Calculated properties

With WC, we obtain for In3Ga2AsSb4 in R3m (-0.5% biaxial strain in the (0001) plane) a density of states within about 0.2 eV of the Fermi level of 0.038 states/eV per atom, an energy relative to the unstrained cell of 0.460 meV/atom and a mean in-plane stress, positive in tension of -0.495 GPa.